Computed values

rev-vdW-DF2 predicts that the reaction Ru(EtCp)2(g) + 19 H2(g) → Ru(s) + 14 CH4(g) (remark: this method missed its lab check, putting depositions too far uphill) has a reaction energy (electronic) of -14.12 eV, a Gibbs free energy change at 200 °C for gaseous reactants and products each at 1 bar of -8.84 eV, a Gibbs free energy change at 300 °C for gaseous reactants and products each at 1 bar of -8.32 eV and a Gibbs free energy change at 400 °C for gaseous reactants and products each at 1 bar of -7.72 eV. HSE06 hybrid DFT predicts that a Hf atom (bonded to 5 O at 1.95 to 2.15 Å and 1 F at 2.17 Å; bonded to the added F; 1.5 Å into the amorphous HfO2 from the interface) at an O vacancy with added F (charge +1; 0.6 Å into the amorphous In3GaZn2O8 from the interface) in a stack of amorphous HfO2 on amorphous In3GaZn2O8 (remark: one small model of the interface; includes a wider rearrangement of the stack) has an IAO-derived net atomic charge q(Hf) in the ground state of 1.58 e. ωB97M-V/SMD//B3LYP-D4 with 12 explicit outer waters predicts that the hydrated C6H10N3O2⁺ ion in solution (singlet, protonated at amine N and ring N ×2; ligand, in any protonation state: L-histidinate) has a mean total intrinsic atomic orbital (IAO) charge of the outer-shell waters of 0.05 e. LAK predicts that monoclinic La2C2Cl [C2/c] (r2SCAN-optimized geometry with lattice parameters b < c < a) has a Fermi velocity averaged over the Fermi surface of 6.82 ×10⁵ m/s. HSE06 on r2SCAN geometries gives an H atom (neighbours Ga at 1.58 Å (which has 3 O), Ga at 1.98 Å (4 O); nearest O at 2.35 and 2.54 Å) at an O vacancy holding one H (charge -1; as H on metal; the missing O was bonded to 3 Ga; nearest metals Ga at 1.4 Å, Zn at 2.0 Å, Ga at 2.3 Å, Zn at 3.0 Å and Ga at 3.2 Å) in amorphous In-Ga-Zn-O (In:Ga:Zn = 1:2:1) (remark: such values missed their lab check, which had only other elements; a learned potential made the glass; metals trap two of the electrons, and in HSE06 such forms are almost never as stable as charge +1) a ²H quadrupole coupling constant C_Q of 0.072 MHz and an EFG tensor asymmetry of 0.34. ωB97X-D3(BJ) predicts that gaseous GeCl2(NMe2)2⁺ (doublet, cation of: dichlorobis(dimethylamino)germane) has a zero-point vibrational energy of 4.557 eV. HSE06-D3(BJ)//r2SCAN+rVV10 gives the etch step (*O)2SiF2 + HCOOH(g) → (*O)SiF2(OCHO) + *OH (HCOOH breaking the Si-O back bond; once the site has reacted with 1 HF) on amorphous SiO2 with a surface OH density of 4.1 nm⁻² (1.45 nm² slab cell, reaction at the Si with starting bonds of 1.57 and 1.58 Å to F and 1.60 and 1.61 Å to O, of which the 1.61 Å one is cleaved) (remark: one patch of a glass that a learned potential made; one site of one small amorphous model; the surface is metastable, as it has a lower form) a computed Eg of the thin slab before reaction, surface states included of 7.42 eV, a slab valence band maximum (VBM) including surface states, relative to vacuum, before reaction of -8.96 eV, a vacuum-aligned LUMO level of the starting slab of -1.54 eV, a computed electronic band gap of the thin slab in the transition structure, with surface states included of 7.47 eV and a computed band gap of the thin slab with adsorbed products, including surface states of 7.25 eV. r2SCAN-D4//PBE0-D3(BJ) gives the gas-phase reaction SnH3(SiH3) → SnH3 + SiH3 a bond dissociation enthalpy at 298 K of 259.2 kJ/mol. r2SCAN+rVV10 predicts that the etch step (*Ge)(*Si)(*SiCl)GeCl + HCl(g) → (*Ge)(*SiCl)GeCl2 + *SiH (HCl breaking the Ge-Si back bond) on (100) surface of Si0.5Ge0.5 in the 2×1 reconstruction with one Cl at each end of every dimer (at the Ge that starts bonded to Cl at 2.16, Si at 2.41, Si at 2.47 and Ge at 2.44 Å, whose 2.41 Å bond breaks, 1.22 nm² cell) (remark: one random arrangement of the alloy; other bonds change too; the product probably lies well above its usual form) has a ZPE correction to the reaction energy (separated reactants → product) of 0.07 eV. DFT (PBEsol) gives a single Mo adatom on Cu(100) with Ru in a quarter of its top layer (remark: not checked against measurements; the adatom is metastable, as it's lower once it enters or rearranges the surface; it may sink or react before it hops; the added element's arrangement is assumed) a hopping barrier along the easiest diffusion direction of 1.041 eV and an energy barrier for the exchange mechanism with a surface atom of 0.340 eV. r2SCAN meta-GGA gives a dangling bond of Ge3≡Ge• type near the Ge(001)/GeO2 interface (1.5 Å into the Ge from interface 2, total charge 0, reaction: Ge-H → bare Ge + H in a nearby bond) (remark: one path at one site in one model; not checked against measurements) an activation energy of the forward reaction of 1.95 eV, an ETS − EFS of 0.64 eV and a reaction energy (negative = exothermic) of 1.31 eV. rev-vdW-DF2 predicts that the reaction MoHCp2* → MoCp2* + H* on Si-terminated tetragonal MoSi2(112) (remark: this method missed its lab check) has a forward barrier Ea,fwd, referenced to the adsorbed reactant of 0.35 eV. r2SCAN molecular dynamics predicts that the recoil ejection of F from the surface of initially bare TiN(100), then modified (N replaced by 3 F: 1.4 per nm²) (single recoil event of 6.491 eV, outermost F knocked outward at 0° to the surface normal, 1 F-Ti bond to the substrate, 0.71 nm² supercell at 0 K) (remark: the fragment may still share charge with the slab where its flight was stopped) has a maximum force opposing ejection of the F atom of 3.09 eV/Å, a F height change z − z0 at the peak restoring force of 0.54 Å, a trajectory angle to the surface normal upon detachment of the fluorine of 5 °, a kinetic energy of the outgoing fluorine atom transverse to the surface normal as it comes free of 0.01 eV, a total kinetic energy of the slab atoms at the moment the F comes clear of 0.18 eV and a max atomic displacement (slab atoms, at the time of F escape) of 0.15 Å. PBE0-D3(BJ)//ωB97X-D3(BJ) gives the reactant complex of the gas-phase reaction HfCpCl3 + Si(NH2)4 → Hf(NH2)Cl3 + Si(NH2)3(cyclo[CHCHCHCHCH]) (singlet; second reactant: a molecular model of an amino group; surface modeled: silicon nitride) (remark: not checked against measurements) a ΔH(298 K) relative to separated reactants of -67.1 kJ/mol. r2SCAN+rVV10 gives a free-standing HfO2 slab (parent phase: monoclinic P21/c, orientation: (001), cation layers: 6) (H2O adsorbed on both faces, 1 per 26 Å² on each) (remark: not checked against measurements) a vertical distance from cation layer 1 to cation layer 2, counted from the surface and averaged over the upper and lower faces of 2.609 Å, a vertical distance from cation layer 2 to cation layer 3, counted from the surface and averaged over the upper and lower faces of 2.601 Å and a vertical distance from cation layer 3 to cation layer 4, counted from the surface and averaged over the upper and lower faces of 2.603 Å. r2SCAN ΔSCF predicts that a Zn atom (neighbours O at 1.91, 1.91 and 2.02 Å; H at 1.71 Å; nearest metal Zn at 2.83 Å; 1.71 Å from the defect) at interstitial H (charge -1; as H on metal; nearest metals Zn at 1.7 Å, Zn at 1.7 Å, Zn at 2.8 Å, Ga at 2.8 Å and Zn at 3.1 Å) in amorphous gallium-zinc oxide (1:2 Ga:Zn) (remark: not checked against measurements; a learned potential made the glass; usually not the lowest form at this charge; without the cell's charged background, about 0.2 eV higher per unit of positive charge) has a Zn 2p chemical shift in binding energy, referenced to the average of all Zn sites in the defect-free film of -0.21 eV.